Calculated properties

PtZrSi [P-62m]
functional: GGA-PBEsol
Hill-averaged shear modulus GH: 91.79 GPa
modulus of elasticity (Hill average): 238.3 GPa
c11: 310.4 GPa
c12: 142.2 GPa
c13: 142.4 GPa
c33: 296.9 GPa

PtRu(110) slab [P4/mmm], d_slab = 11.4 Å
functional: r²SCAN+rVV10
workfunction: 5.40 eV

Mn2CdBr6 [P-31m]
functional: LDA
remark: doubtful
hole effective mass (harmonic mean over directions): 1.012 m_e

Pd9TaSb2 [P4/mmm], neutral V_{Sb}, 24-atom supercell, referenced to the pure elements
functional: PET-OMAD-S (machine-learned potential)
formation enthalpy: 1.64 eV

SnRh2 [Pnma]
functional: HSE
density of electronic states g(E) within roughly 0.4 eV on either side of the Fermi level: 0.484 states/eV per atom

CuZrGe [Pnma], Sc_{Zr}, site fraction 1/8
functional: HSEsol
density of electronic states g(E) within roughly 0.4 eV on either side of the Fermi level: 0.323 states/eV per atom

RhCaSiN(100) slab [P4/nmm], d_slab = 7.7 Å
functional: GAM
remark: doubtful
density of electronic states g(E) within roughly 0.2 eV on either side of the Fermi level: 0.275 states/eV per atom

6R-TaS2 [R3m], Se substituting for Ta (site 2 of 2), 1 in 8
functional: TM
remark: doubtful: it includes the strain energy of another functional's geometry
substitution energy E_sub: 4.64 eV

BiSc4Te3 [Cmmm]
functional: AM05
density of electronic states g(E) within roughly 0.4 eV on either side of the Fermi level: 0.721 states/eV per atom

Ti5GaSb2 [I4/mcm], (101) surface, 6.9 Å film
functional: r²SCAN
mean NN distance: 2.695 Å
film thickness (nucleus to nucleus): 5.744 Å
shortest nearest-neighbor distance: 2.609 Å

Mg2CaP2O8 [P-3]
functional: MACE-MPA-0 (machine-learned potential)
lowest optical phonon frequency at Γ (imaginary shown as negative): 98.14 1/cm

CrMoWC3(11-20) slab [P3m1], d_slab = 4.3 Å
functional: HSE
theoretical E_gap: 0.00 eV

C40 chromium disilicide [P6_222], Co_{Si}, site fraction 1/18
functional: rev-vdW-DF2
remark: doubtful: the moment doesn't fit the electron count, so bands are partly filled on this k-mesh
total spin magnetic moment of the cell: 2.858 μ_B
largest local magnetic moment (spin contribution): 0.772 μ_B

Ti4SiBi2, thin (101)-oriented layer, roughly 9 angstroms thick, using the ordered phase's crystallographic axes, outermost titanium atoms replaced by zirconium
functional: r²SCAN
density of electronic states g(E) within roughly 0.2 eV on either side of the Fermi level: 1.024 states/eV per atom

Zn2CuP2O8 [P-1], Hg_{Zn}, site fraction 1/4
functional: PBEsol+DMFT
maximum long-time d-shell magnetic moment in the paramagnetic phase: 0.876 μ_B
maximum short-time (τ = 0) d-shell moment: 0.945 μ_B

monoclinic tungstia [P2_1/c], Ge_{W} (site 2 of 2), site fraction 1/8
functional: r²SCAN
remark: doubtful
substitution energy E_sub: 6.90 eV

r-Al2Ti
functional: MS-PBEl
density of electronic states g(E) within roughly 0.4 eV on either side of the Fermi level: 0.430 states/eV per atom

ScCoH3 [Cmcm], (100) surface, 6.9 Å film
functional: HSE
theoretical Eg (direct): 0.678 eV

CuPdV3(110) slab [I4mm], d_slab = 4.2 Å
functional: r²SCAN+SOC
workfunction: 4.47 eV

BiNiIn(110) slab [F-43m], d_slab = 9.0 Å
functional: optPBE-vdW
workfunction: 4.36 eV

GaZnBa [P-6m2], Si_{Ga}, site fraction 1/8
functional: PET-OMat-S (machine-learned potential)
substitution energy E_sub: -0.12 eV

Ruddlesden-Popper ZrBa2O4 [I4/mmm], Ge_{O} (next to 1 Zr), site fraction 1/20
functional: GGA-PBEsol
theoretical widest DOS gap near the Fermi level EF: 1.492 eV
theoretical HOMO-LUMO gap: 0.000 eV

Pb4SSe3 [P4/mmm]
functional: r²SCANh
theoretical E_gap: 1.00 eV

RbI3 [Pnma]
functional: HSE
heat of formation: -0.95 eV atom⁻¹
measured: formation enthalpy -345 kJ/mol (orthorhombic)